Relaxed structures from a DFT study of Mg on Al's site next to interstitial H in AlN (P63mc)

They can include metastable forms, forms that only their symmetry keeps from distorting, and reference structures, such as a clean host or a free molecule. Many lattices were held, and may come from another functional. Learned potentials proposed many of the starting structures, and made any amorphous part.

A supercell with the defect (79 Al, 1 H, 1 Mg and 80 N atoms, charge -1, net moment 1 μB), relaxed in HSE06:
161
Lattice="-12.4285 0 0 6.2142 -5.3817 9.9579 -1.5536 13.4542 0" pbc="T T T"
Al -12.428 1.787 0.001
Al -9.326 1.79 0.005
Al -3.106 1.796 0.005
Al -10.874 4.481 0.002
Al -1.554 4.483 0.002
Al -12.426 7.17 0
Al -9.326 7.181 0.001
Al -6.215 7.181 0
Al -3.107 7.181 0.004
Al -10.9 9.881 0.006
Al -7.773 9.869 0.001
Al -4.656 9.87 0
Al -1.539 9.86 0.009
Al -12.416 12.548 0.01
Al -9.318 12.556 0.002
Al -6.214 12.554 0.005
Al -3.129 12.571 0.009
H -12.5 10.804 0.925
N -7.744 -0.9 1.902
N -4.68 -0.899 1.903
N -10.752 -0.815 1.878
N -1.665 -0.83 1.86
N -9.306 1.819 1.903
N -6.215 1.795 1.896
N -3.12 1.817 1.903
N -0.001 1.798 1.903
N -10.871 4.48 1.903
N -7.763 4.491 1.895
N -4.669 4.484 1.895
N -1.553 4.484 1.901
N -3.122 7.149 1.902
N 0.016 7.148 1.9
N -9.318 7.171 1.902
N -6.216 7.178 1.901
N -1.561 9.716 1.876
N -10.858 9.855 1.925
N -7.765 9.862 1.902
N -4.663 9.866 1.901
Al -10.86 0.915 2.492
Al -7.767 0.895 2.482
Al -4.66 0.896 2.482
Al -1.57 0.898 2.485
Al -9.313 3.596 2.488
Al -6.216 3.585 2.482
Al -3.112 3.597 2.486
Al -0.001 3.586 2.489
Al -10.868 6.269 2.491
Al -7.765 6.28 2.485
Al -4.669 6.272 2.487
Al -1.553 6.279 2.485
Al -3.114 8.948 2.49
Al -0.003 8.943 2.496
Al -9.311 8.963 2.496
Al -6.21 8.973 2.489
Al -10.858 11.676 2.498
Al -7.765 11.658 2.494
Al -4.664 11.675 2.485
Mg -1.558 11.663 2.49
N -9.315 -1.792 4.402
N -6.213 -1.795 4.395
N -3.11 -1.793 4.395
N -7.767 0.896 4.387
N -4.66 0.898 4.387
N -1.557 0.903 4.396
N 1.556 0.906 4.4
N -9.318 3.592 4.389
N -6.216 3.587 4.385
N -3.108 3.592 4.388
N -0.001 3.589 4.391
N -7.767 6.28 4.385
N -4.664 6.277 4.388
N -1.553 6.277 4.388
N 1.556 6.276 4.391
N -9.317 8.968 4.395
N -6.214 8.971 4.39
N -3.111 8.965 4.396
N 0.002 8.962 4.4
N 0.001 -1.793 4.536
Al -7.767 -0.897 4.983
Al -4.658 -0.898 4.979
Al -1.549 -0.899 4.994
Al 1.549 -0.897 4.994
Al -9.32 1.795 4.978
Al -6.214 1.79 4.971
Al -3.107 1.796 4.977
Al -0.002 1.791 4.979
Al -7.767 4.487 4.976
Al -4.662 4.484 4.973
Al -1.555 4.485 4.978
Al 1.554 4.482 4.977
Al -9.321 7.175 4.977
Al -6.215 7.177 4.976
Al -3.107 7.176 4.974
Al 0 7.174 4.98
Al -7.765 9.867 4.98
Al -4.657 9.87 4.978
Al -1.554 9.871 4.994
Al 1.551 9.867 4.977
N -6.213 -3.587 6.877
N -3.106 -3.588 6.881
N 0 -3.607 6.903
N 3.105 -3.587 6.879
N -7.764 -0.897 6.884
N -4.663 -0.897 6.881
N -1.57 -0.886 6.903
N 1.57 -0.886 6.902
N -6.214 1.788 6.868
N -3.111 1.8 6.881
N -0.001 1.796 6.883
N 3.112 1.797 6.879
N -7.767 4.487 6.872
N -4.662 4.483 6.867
N -1.556 4.483 6.88
N 1.553 4.482 6.874
N -9.325 7.177 6.871
N -6.216 7.175 6.872
N -3.105 7.173 6.871
N 0 7.171 6.878
Al 0 -1.793 7.439
Al -6.213 -1.795 7.471
Al -3.11 -1.794 7.474
Al 3.11 -1.793 7.473
Al -7.767 0.898 7.469
Al -4.661 0.897 7.467
Al -1.558 0.903 7.473
Al 1.557 0.903 7.473
Al -6.213 3.583 7.455
Al -3.113 3.592 7.473
Al 0 3.59 7.47
Al 3.109 3.591 7.468
Al -7.773 6.283 7.47
Al -4.658 6.278 7.455
Al -1.554 6.279 7.469
Al 1.553 6.276 7.466
Al -6.214 8.969 7.469
Al -3.109 8.964 7.473
Al 0.002 8.965 7.474
Al 3.106 8.972 7.465
N -6.207 3.56 9.336
N -4.636 6.285 9.336
N -4.662 -4.481 9.359
N -1.556 -4.485 9.374
N 1.557 -4.486 9.375
N 4.658 -4.47 9.355
N -6.214 -1.793 9.371
N -3.109 -1.795 9.373
N -0.001 -1.792 9.359
N 3.108 -1.791 9.373
N -4.658 0.892 9.367
N -1.556 0.905 9.374
N 1.552 0.904 9.372
N 4.659 0.895 9.37
N -3.116 3.594 9.374
N -0.003 3.592 9.369
N 3.104 3.588 9.358
N -7.794 6.294 9.356
N -1.552 6.279 9.366
N 1.542 6.275 9.355
Al -1.552 -0.896 9.948
Al 1.55 -0.895 9.949
Al 0 -3.585 9.95
